Computed values

DFT (r2SCAN) run on Cs2Na(CO3)F (space group C2) finished: net magnetic moment μ = 0.0 μ_B/atom
DFT (r2SCAN) run on inverse spinel Mg2SnO4 (space group Imma) finished: net magnetic moment μ = 0.0 μ_B/atom
DFT (r2SCAN) run on S2 Sr1 (space group I4/mcm) finished: net magnetic moment μ = 0.0 μ_B/atom
DFT (r2SCAN) run on Ag3AsSe4 (space group Pmn21) finished: net magnetic moment μ = 0.0 μ_B/atom
DFT (r2SCAN) run on Cu2 Hg1 Nd2 (space group Cmmm) (remark: 4f moments left out) finished: net magnetic moment μ = 0.0 μ_B/atom
r²SCAN+rVV10 run on As1 K3 Se3 (space group P213) finished: net magnetic moment μ = 0.0 μ_B/atom
r²SCAN+rVV10 run on As5 La1 O9 (space group Cm) finished: net magnetic moment μ = 0.0 μ_B/atom
DFT (r2SCAN) run on WP (space group I41md) finished: net magnetic moment μ = 0.0 μ_B/atom
DFT (r2SCAN) run on As1 K1 O2 (space group Cc) finished: net magnetic moment μ = 0.0 μ_B/atom
hybrid DFT (HSE06) run on La3 O6 V1 (space group Cmc21) finished: net magnetic moment μ = 0.2 μ_B/atom
r²SCAN+rVV10 run on Bi1 Na1 Se2 (space group R-3m) finished: net magnetic moment μ = 0.0 μ_B/atom
hybrid DFT (HSE06) run on Cs3CoF5 (space group I4/mcm) finished: net magnetic moment μ = 0.3 μ_B/atom
DFT (r2SCAN) run on MoCoP (space group Pnma) (remark: the magnetic order is undecided) finished: net magnetic moment μ = 0.0 μ_B/atom
DFT (r2SCAN) run on Ca2 O6 Ta1 Ti1 (space group P21/m) finished: net magnetic moment μ = 0.0 μ_B/atom
r²SCAN0 run on Ca1 Hf1 O3 (space group R3c) finished: net magnetic moment μ = 0.0 μ_B/atom
r²SCAN+U run on CoTi2O5 (space group Cmcm) finished: net magnetic moment μ = 0.0 μ_B/atom